Calculated properties

We ran r2SCAN on Tb3CuSnS7 in P63 and found that its bulk over shear modulus is 2.11, its longitudinal sound speed is 4.31 km/s, its transverse sound speed is 2.32 km/s, its mean sound speed is 2.59 km/s, its Debye temperature is 278 K and its minimum lattice thermal conductivity is 0.65 W/(m K).

When Fe1 O24 P6 Sn2 Ti3 in P1, no. 1 is calculated with r2SCAN+U, the bulk over shear modulus is 1.31, the longitudinal sound speed is 5.37 km/s, the transverse sound speed is 3.30 km/s, the mean sound speed is 3.65 km/s, the Debye temperature is 460 K and the minimum lattice thermal conductivity is 1.2 W/(m K).

When Ag2 Ba1 S2 Se2 Sn1 in C2, no. 5 is calculated with r2SCAN+rVV10, the bulk over shear modulus is 2.46, the longitudinal sound speed is 3.32 km/s, the transverse sound speed is 1.71 km/s, the mean sound speed is 1.91 km/s, the Debye temperature is 191 K and the minimum lattice thermal conductivity is 0.42 W/(m K).

We ran r2SCAN on Mg2Ni6C in Fm-3m (remark: metallic, and in good metals electrons carry most of the heat) and found that its bulk over shear modulus is 2.15, its longitudinal sound speed is 6.35 km/s, its transverse sound speed is 3.40 km/s, its mean sound speed is 3.80 km/s, its Debye temperature is 509 K and its minimum lattice thermal conductivity is 1.5 W/(m K).

When Al1 Au3 Ba2 in Pmm2, no. 25 is calculated with r2SCAN (remark: metallic, and in good metals electrons carry most of the heat), the bulk over shear modulus is 2.91, the longitudinal sound speed is 2.85 km/s, the transverse sound speed is 1.38 km/s, the mean sound speed is 1.56 km/s, the Debye temperature is 152 K and the minimum lattice thermal conductivity is 0.34 W/(m K).

When Ca6 Mg1 Zn5 in Cmmm, no. 65 is calculated with r2SCAN (remark: metallic, and in good metals electrons carry most of the heat), the bulk over shear modulus is 1.54, the longitudinal sound speed is 4.45 km/s, the transverse sound speed is 2.62 km/s, the mean sound speed is 2.91 km/s, the Debye temperature is 294 K and the minimum lattice thermal conductivity is 0.62 W/(m K).

We ran r2SCAN on Al1 Co2 Fe2 in R-3m, no. 166 (remark: metallic, and in good metals electrons carry most of the heat) and found that its bulk over shear modulus is 1.65, its longitudinal sound speed is 6.58 km/s, its transverse sound speed is 3.81 km/s, its mean sound speed is 4.23 km/s, its Debye temperature is 556 K and its minimum lattice thermal conductivity is 1.5 W/(m K).

When B1 Fe1 N1 O1 in Pmc21, no. 26 is calculated with r2SCAN, the bulk over shear modulus is 1.76, the longitudinal sound speed is 9.16 km/s, the transverse sound speed is 5.21 km/s, the mean sound speed is 5.80 km/s, the Debye temperature is 862 K and the minimum lattice thermal conductivity is 2.7 W/(m K).